Calculated properties

r2SCAN meta-GGA gives TiPt2 (Immm) a stiffness matrix element C44 of 123 GPa, a stiffness matrix element C55 of 63.2 GPa and a stiffness matrix element C66 of 128 GPa.
r2SCAN meta-GGA gives Ba3Pt2Sn7 (Cmmm) a stiffness matrix element C44 of 23.0 GPa, a stiffness matrix element C55 of 32.3 GPa and a stiffness matrix element C66 of 28.2 GPa.
r²SCAN+rVV10 gives PtSnTe4 (P2/m) a stiffness matrix element C11 of 30.0 GPa, a stiffness matrix element C12 of 25.4 GPa, a stiffness matrix element C13 of 34.0 GPa, a stiffness matrix element C22 of 117 GPa, a stiffness matrix element C23 of 35.2 GPa and a stiffness matrix element C33 of 109 GPa.
r2SCAN meta-GGA gives MgTi2NiIr2Al2 (P-4m2) a stiffness matrix element C11 of 333 GPa, a stiffness matrix element C12 of 62.8 GPa, a stiffness matrix element C13 of 151 GPa, a stiffness matrix element C33 of 234 GPa, a stiffness matrix element C44 of 134 GPa and a stiffness matrix element C66 of 46.2 GPa.
r2SCAN meta-GGA predicts that NbPd6Bi (P4/mmm) has a stiffness matrix element C11 of 224 GPa, a stiffness matrix element C12 of 142 GPa, a stiffness matrix element C13 of 128 GPa, a stiffness matrix element C33 of 203 GPa, a stiffness matrix element C44 of 34.6 GPa and a stiffness matrix element C66 of 87.3 GPa.
r2SCAN meta-GGA predicts that ThSi2-type gadolinium disilicide has a stiffness matrix element C11 of 123 GPa, a stiffness matrix element C12 of 54.7 GPa, a stiffness matrix element C13 of 85.3 GPa, a stiffness matrix element C33 of 116 GPa, a stiffness matrix element C44 of 27.7 GPa and a stiffness matrix element C66 of 53.4 GPa.
r2SCAN meta-GGA predicts that CaLaMgAl2Si3O12(OH) (P21/m) has a stiffness matrix element C44 of 65.7 GPa, a stiffness matrix element C55 of 69.1 GPa, a stiffness matrix element C66 of 96.3 GPa, a stiffness matrix element C15 of 25.8 GPa, a stiffness matrix element C25 of 5.7 GPa and a stiffness matrix element C35 of 23.0 GPa.
r²SCAN+rVV10 predicts that C13H16Br2Zr (P-1) has a stiffness matrix element C44 of 6.9 GPa, a stiffness matrix element C55 of 5.5 GPa, a stiffness matrix element C66 of 7.1 GPa, a stiffness matrix element C14 of -1.2 GPa, a stiffness matrix element C15 of -0.4 GPa and a stiffness matrix element C16 of 0.4 GPa.
r²SCAN+rVV10 predicts that HgBeTe2 (Pna2_1) has a stiffness matrix element C44 of 20.5 GPa, a stiffness matrix element C55 of 19.8 GPa and a stiffness matrix element C66 of 24.0 GPa.
r2SCAN meta-GGA gives Sc4Se5S (C2/m) a stiffness matrix element C44 of 30.1 GPa, a stiffness matrix element C55 of 24.4 GPa, a stiffness matrix element C66 of 35.3 GPa, a stiffness matrix element C15 of -2.1 GPa, a stiffness matrix element C25 of -3.4 GPa and a stiffness matrix element C35 of -6.2 GPa.
r2SCAN meta-GGA predicts that Ca2YNi9 (R-3m) has a stiffness matrix element C11 of 203 GPa, a stiffness matrix element C12 of 99.1 GPa, a stiffness matrix element C13 of 74.8 GPa, a stiffness matrix element C33 of 222 GPa, a stiffness matrix element C44 of 56.5 GPa and a stiffness matrix element C14 of 9.4 GPa.
r2SCAN meta-GGA predicts that rhodium sulfate (R-3) has a stiffness matrix element C11 of 121 GPa, a stiffness matrix element C12 of 39.4 GPa, a stiffness matrix element C13 of 58.2 GPa, a stiffness matrix element C33 of 115 GPa, a stiffness matrix element C44 of 61.1 GPa and a stiffness matrix element C14 of -10.4 GPa.
r2SCAN meta-GGA gives SrAg7Al5 (Imm2) a stiffness matrix element C44 of 33.4 GPa, a stiffness matrix element C55 of 23.8 GPa and a stiffness matrix element C66 of 21.9 GPa.
r2SCAN meta-GGA predicts that Sr6Ge5N2 (Pmmn) has a stiffness matrix element C11 of 110 GPa, a stiffness matrix element C12 of 19.4 GPa, a stiffness matrix element C13 of 23.7 GPa, a stiffness matrix element C22 of 102 GPa, a stiffness matrix element C23 of 27.6 GPa and a stiffness matrix element C33 of 86.3 GPa.
r²SCAN+U gives La5Mo4O16 (P1) a stiffness matrix element C45 of 12.3 GPa, a stiffness matrix element C46 of 2.5 GPa and a stiffness matrix element C56 of 6.2 GPa.
r2SCAN meta-GGA predicts that LaScAl4 (R-3m) has a stiffness matrix element C11 of 147 GPa, a stiffness matrix element C12 of 44.3 GPa, a stiffness matrix element C13 of 51.1 GPa, a stiffness matrix element C33 of 119 GPa, a stiffness matrix element C44 of 66.1 GPa and a stiffness matrix element C14 of 5.1 GPa.
r2SCAN meta-GGA predicts that SrPt2In2 (C2/m) has a stiffness matrix element C46 of 5.3 GPa.
r2SCAN meta-GGA predicts that wurtzite BeSe (P63mc) has a stiffness matrix element C11 of 160 GPa, a stiffness matrix element C12 of 45.8 GPa, a stiffness matrix element C13 of 29.3 GPa, a stiffness matrix element C33 of 185 GPa and a stiffness matrix element C44 of 47.1 GPa.
r2SCAN meta-GGA gives Y6Ir5Cu (Immm) a stiffness matrix element C11 of 198 GPa, a stiffness matrix element C12 of 99.0 GPa, a stiffness matrix element C13 of 88.5 GPa, a stiffness matrix element C22 of 176 GPa, a stiffness matrix element C23 of 96.8 GPa and a stiffness matrix element C33 of 200 GPa.
r²SCAN+rVV10 predicts that Cs2Li2PaTe4 (C2/m) has a stiffness matrix element C44 of 12.0 GPa, a stiffness matrix element C55 of 14.7 GPa, a stiffness matrix element C66 of 18.2 GPa, a stiffness matrix element C15 of 0.2 GPa, a stiffness matrix element C25 of 0.1 GPa and a stiffness matrix element C35 of 2.7 GPa.
r2SCAN meta-GGA predicts that InTaO4 (Pnc2) has a stiffness matrix element C44 of 74.2 GPa, a stiffness matrix element C55 of 62.4 GPa and a stiffness matrix element C66 of 98.8 GPa.
r2SCAN meta-GGA predicts that Pd2ZrIn (Fm-3m) has a stiffness matrix element C11 of 174 GPa, a stiffness matrix element C12 of 141 GPa and a stiffness matrix element C44 of 58.9 GPa.
r2SCAN meta-GGA predicts that HfAgZn11 (C2/m) has a stiffness matrix element C46 of -0.9 GPa.
r2SCAN meta-GGA predicts that CuAlTeS (Cc) has a stiffness matrix element C46 of -1.0 GPa.
r2SCAN meta-GGA gives RbF4 (P1) a stiffness matrix element C24 of -1.7 GPa, a stiffness matrix element C25 of -2.9 GPa, a stiffness matrix element C26 of -3.8 GPa, a stiffness matrix element C34 of -0.7 GPa, a stiffness matrix element C35 of -1.4 GPa and a stiffness matrix element C36 of 3.7 GPa.
r²SCAN+U predicts that Co6OF11 (Cm) has a stiffness matrix element C46 of 17.9 GPa.
r2SCAN meta-GGA gives nickel monoaluminide (C2/m) a stiffness matrix element C44 of 128 GPa, a stiffness matrix element C55 of 97.9 GPa, a stiffness matrix element C66 of 98.7 GPa, a stiffness matrix element C15 of 10.7 GPa, a stiffness matrix element C25 of 9.7 GPa and a stiffness matrix element C35 of -44.8 GPa.
r²SCAN+rVV10 predicts that C18H14N4 (P-1) has a stiffness matrix element C11 of 25.5 GPa, a stiffness matrix element C12 of 14.5 GPa, a stiffness matrix element C13 of 16.6 GPa, a stiffness matrix element C22 of 18.6 GPa, a stiffness matrix element C23 of 12.5 GPa and a stiffness matrix element C33 of 26.7 GPa.
r2SCAN meta-GGA predicts that α-sodium monouranate has a stiffness matrix element C44 of 47.6 GPa, a stiffness matrix element C55 of 21.5 GPa and a stiffness matrix element C66 of 30.0 GPa.
r2SCAN meta-GGA gives Pd3Pt4Al2 (C2/m) a stiffness matrix element C46 of 4.3 GPa.
r²SCAN+rVV10 predicts that K2Cd(SeCN)4·2H2O (C2/c) has a stiffness matrix element C11 of 29.4 GPa, a stiffness matrix element C12 of 10.6 GPa, a stiffness matrix element C13 of 9.6 GPa, a stiffness matrix element C22 of 19.4 GPa, a stiffness matrix element C23 of 10.1 GPa and a stiffness matrix element C33 of 22.5 GPa.
r2SCAN meta-GGA gives Pr5C2Cl9 (P-1) a stiffness matrix element C11 of 89.8 GPa, a stiffness matrix element C12 of 35.7 GPa, a stiffness matrix element C13 of 18.7 GPa, a stiffness matrix element C22 of 82.3 GPa, a stiffness matrix element C23 of 19.0 GPa and a stiffness matrix element C33 of 53.6 GPa.